DFT results

1. Cs$_{2}$HfBr$_{5}$I (I4mm), +2% uniaxial strain along [110]: HSE06 theoretical energy band gap 3.8 eV
2. intermetallic NbMoPd (P4/nmm), +2% biaxial strain in the (001) plane, other dimensions held: LDA theoretical energy band gap 0.0 eV